Simulation summary

1. H8N2IBr in P4mm, #99: LDA calculated energy band gap 3.80 eV
2. RbHS (rubidium hydrogen sulfide) in P2_1/m, #11, -1.5% biaxial strain in the (010) plane: r2SCAN+D3(BJ)-ATM lowest zone-center optical phonon frequency (negative if imaginary) 34.19 cm-1, average high-frequency dielectric constant 2.711, direction-averaged n(0) 1.646